TiNbCN (space group R-3m) by r2SCAN → lattice constant a 3.086 Å, lattice constant c 30.40 Å, density 6.627 g/cm³, mean distance to the nearest neighbour 2.166 Å
MoBr6 (space group P-31m), under 3 GPa by r²SCAN+D3(BJ) → lattice constant a 6.094 Å, lattice constant c 5.594 Å, density 5.311 g/cm³, mean distance to the nearest neighbour 2.447 Å, shortest distance from Br to its first shell of neighbours 2.447 Å, longest distance from Br to its first shell of neighbours 2.447 Å